Simulation summary

BaCaCdCl6 (P-31c) was studied in r2SCAN+rVV10 shifted to the HSE06 gap, where its refractive index perpendicular to the c axis at 589 nm equals 1.72 and its nc(589 nm) equals 1.71.
Sr6Bi2AsP (P21/c) was studied in r2SCAN+rVV10 shifted to the HSE06 gap, where its refractive index approximately perpendicular to (001) at a wavelength of 589 nm equals 3.77, its real part of the refractive index for E ∥ b at 589 nm equals 3.95 and its n (λ = 589 nm, E at 9° to a) equals 3.95.
C16H22La2O14P4 (P-1) was studied in r2SCAN+rVV10 shifted to the HSE06 gap, where its n(589 nm) at 63° from c equals 1.62, its n (λ = 589 nm, E at 27° to a) equals 1.79 and its n(589 nm) at 29° from c equals 1.85.
TlNbCl6 (C2/c) was studied in r2SCAN+rVV10 shifted to the HSE06 gap, where its real part of the refractive index for E ∥ b at 589 nm equals 2.32, its n(589 nm) at 23° from c equals 2.36 and its n (λ = 589 nm, E at 12° to a) equals 2.41.
Ag2MnSnBr6 (R-3) was studied in r2SCAN+U+rVV10 shifted to the HSE06 gap, where its refractive index perpendicular to the c axis at 589 nm equals 2.31 and its nc(589 nm) equals 2.34.
europium hydride bromide (P4/nmm) was studied in r2SCAN shifted to the HSE06 gap, where its refractive index perpendicular to the c axis at 589 nm equals 2.18 and its nc(589 nm) equals 2.13.
Tb4N2Se3 (C2/m) was studied in r2SCAN shifted to the HSE06 gap, where its n(589 nm) at 61° from c equals 2.59, its n (λ = 589 nm, E at 21° to a) equals 2.71 and its real part of the refractive index for E ∥ b at 589 nm equals 2.71.
RbAgCdSe2 (Cmme) was studied in r2SCAN+rVV10 shifted to the HSE06 gap, where its index of refraction along a at a wavelength of 589 nm equals 2.47, its real part of the refractive index for E ∥ b at 589 nm equals 2.56 and its nc(589 nm) equals 2.45.
Cu2CdSiSe2S2 (C2) was studied in r2SCAN shifted to the HSE06 gap, where its n(589 nm) at 15° from c equals 2.84, its real part of the refractive index for E ∥ b at 589 nm equals 2.86 and its n (λ = 589 nm, E at 42° to a) equals 2.95.
AgPbCl3 (Cm) was studied in r2SCAN+rVV10 shifted to the HSE06 gap, where its n (λ = 589 nm, E at 5° to a) equals 2.07, its real part of the refractive index for E ∥ b at 589 nm equals 2.15 and its refractive index approximately perpendicular to (001) at a wavelength of 589 nm equals 2.16.
Within r2SCAN+rVV10 shifted to the HSE06 gap, C14H20ClN (P21) is found to have a n (λ = 589 nm, E at 19° to a) of 1.67, a real part of the refractive index for E ∥ b at 589 nm of 1.71 and a n(589 nm) at 31° from c of 1.76.
Within r2SCAN shifted to the HSE06 gap, NpTaO6 (C2/m) is found to have a refractive index (589 nm, nearly ⊥ bc plane) of 2.54, a n(589 nm) at 4° from c of 2.56 and a real part of the refractive index for E ∥ b at 589 nm of 2.57.